First-principles data

formula & symmetry & theory & result \\
\hline
TaO$_{2}$(ClO$_{2}$) & Pm, monoclinic & DFT (r2SCAN) & high-frequency dielectric constant ε$_{∞}$ 4.11 \\
CsPbCl2F & Amm2 & DFT (r2SCAN) & high-frequency dielectric constant ε$_{∞}$ 3.36 \\
Ta$_{2}$B$_{2}$O$_{7}$(C$_{2}$O$_{4}$) & Cm, monoclinic & DFT (PBE) & high-frequency dielectric constant ε$_{∞}$ 2.74; frequency of the lowest-lying optic mode at the zone centre 32 cm⁻¹; top of the phonon spectrum at Γ with the LO–TO correction applied 1734 cm⁻¹; combined spectral width of the hyperbolic regions 798 cm⁻¹; wavenumber of the lowest infrared-active vibration 32 cm⁻¹ \\
strontium lanthanum titanium oxide (SrLa$_{4}$Ti$_{4}$O$_{15}$) & P321, trigonal & DFT (PBEsol) & high-frequency dielectric constant ε$_{∞}$ 6.19; frequency of the lowest-lying optic mode at the zone centre 42 cm⁻¹; top of the phonon spectrum at Γ with the LO–TO correction applied 787 cm⁻¹; average frequency of the IR-active modes 108 cm⁻¹ \\
ordered KI$_{1.5}$Br$_{0.5}$ & C2/m, monoclinic & DFT (r2SCAN) & high-frequency dielectric constant ε$_{∞}$ 3.28 \\
tetragonal BiOCl & P4/nmm & DFT (r2SCAN) & high-frequency dielectric constant ε$_{∞}$ 5.54 \\
pyrochlore lutetium stannate & - & DFT (r2SCAN) & high-frequency dielectric constant ε$_{∞}$ 4.07; frequency of the lowest-lying optic mode at the zone centre 53 cm⁻¹; top of the phonon spectrum at Γ with the LO–TO correction applied 764 cm⁻¹ \\
KSbF6 & R-3 & DFT (r2SCAN) & high-frequency dielectric constant ε$_{∞}$ 2.06 \\
Zr(SCN)2S & P-1 & DFT (r2SCAN) & high-frequency dielectric constant ε$_{∞}$ 5.00 \\
KPb$_{2}$SbTe$_{4}$ & C2/m, monoclinic & DFT (r2SCAN) & high-frequency dielectric constant ε$_{∞}$ 18.16 \\
sodium hafnium fluoride (Na$_{7}$Hf$_{6}$F$_{31}$) & R-3, rhombohedral & DFT (r2SCAN) & high-frequency dielectric constant ε$_{∞}$ 2.35; min. optical phonon freq. -104 cm⁻¹; top of the phonon spectrum at Γ with the LO–TO correction applied 613 cm⁻¹; refractive index for light polarised along the slowest principal axis 1.53; largest principal value of Z*(Hf) 5.20 e \\
Lu$_{2}$S$_{2}$BrCl & Pmm2, orthorhombic & DFT (r2SCAN) & high-frequency dielectric constant ε$_{∞}$ 4.28 \\